Simulation summary

Crystal & Case & Functional & Remark & Result \\
\hline
rutile-phase TiO$_2$ & (101) film at +3% biaxial strain, space group P1, the ideal rutile cell's axes, single domain at 0 K and fixed strain & r2SCAN+rVV10 with PBEsol's Born charges and ε∞ & this method missed its lab check; undoped rutile TiO2 comes out much too soft & lowest principal static dielectric constant 108; intermediate principal static dielectric constant 141; largest eigenvalue of the static dielectric tensor 335 \\
W_Ga accompanied by added F near the interface of an a-SiO$_2$ layer on a-InGaZnO$_4$ (model #2) & 2.5 Å into the amorphous InGaZnO4 from interface 1 & r²SCAN & one site in one model; shallow levels aren't counted; includes a wider rearrangement of the stack & charge state stable throughout the band gap of amorphous InGaZnO$_4$ 2 e \\